First-principles data

B2GP-PLYP-D3(BJ)//ωB97X-D3(BJ) predicts that the gas-phase dissociation MoBr(CO)3 → MoBr(CO)2 + CO (remark: not checked against measurements; a ground state's spin is unsure) has a 0 K bond dissociation energy of 2.13 eV. r2SCAN-D4//ωB97X-D3(BJ) predicts that the fragmentation of gaseous GeCl₃(OSiH₃) into GeCl₃ and SiH₃O⁻ upon electron capture (remark: not checked against measurements) has a thermochemical threshold at 0 K of 0.96 eV. r²SCAN gives ZrO₂:Ca (Pca2₁, 3.12% cation-site substitution, 1.56% of O sites vacant for charge balance) ((001) film with ε_xx = ε_yy = -2% in the film plane, one quasirandom Zr₃₁CaO₆₃ supercell, monodomain, index 1 for the long axis, index 3 for the polarization direction relative to fluorite) (remark: not checked against measurements) a C11 of 412 GPa, a C22 of 380 GPa, a C33 of 402 GPa, a C23 of 145 GPa, a C13 of 132 GPa and a C12 of 187 GPa. transition-state theory on optB88-vdW//r2SCAN+rVV10 gives tetrakis(ethylmethylamido)hafnium adsorbed on a full inhibitor layer of ethanol (bound by EtOH → C2H5O* + ½ H2; 4.7 per nm²), less one molecule per cell, on bare Cu(111) (1.48 nm² cell, gas at 10 Pa) (remark: not checked against measurements; with estimated vibrations) a log10 θ_eq of the intact molecule at 250 °C, neglecting reactions of -5.6.